Computed values

RPBE at r2SCAN's lattice gives the nitrogen–nitrogen complex (N_O–N_O) in magnesium oxide (MgO) (+2 charge state, mmm symmetry) a nitrogen–nitrogen bond distance in the defect centre of 1.323 angstrom.
PBEsol on HSE06 geometries gives the silicon–manganese complex (Si_Ga–Mn_Ga) in gallium nitride (GaN) (charge +1, spin 2, about Cs symmetry, nucleus: Ga with 4 N at 1.93 to 2.01 Å, 3.13 Å from the atom with the most spin, mean of 2 alike) (remark: the isotropic part lacks core polarization) an A_iso(⁶⁹Ga) of 14.9 MHz and a dipolar hyperfine coupling T(⁶⁹Ga) (A∥ = A_iso + 2T) of 0.83 MHz.
ωB97X-D3(BJ) gives the gas-phase reaction of Ir(hfac)(CO) with SiH2Cl2 to give IrH(SiHCl2)(hfac)(CO) (hfac: hexafluoroacetylacetonate) a 298 K reaction entropy at 1 bar of -172.5 J/(mol K) and a zero-point energy correction to the reaction enthalpy of 5.4 kJ/mol.
r2SCAN+rVV10 gives the etch step (*Si)3CH + HF(g) + HF(g) → (*Si)3CF + HF(g) + H2(g) (HF replacing H, with a second HF as the proton's relay) on hydrogen-terminated 4H-SiC(000-1) with one C-H bond per top-layer C atom (supercell cross-section 0.98 nm²) (remark: on the hexagonally stacked one of this polytype's two terraces) a slab HOMO energy vs. vacuum before the reaction step of -4.09 eV, an E_LUMO − E_vac of the slab before reaction of -1.16 eV, a slab HOMO energy vs. vacuum after reaction, with any gas-phase product removed of -4.50 eV and an E_LUMO of the reacted slab (E_vac = 0, any gas product removed) of -1.63 eV.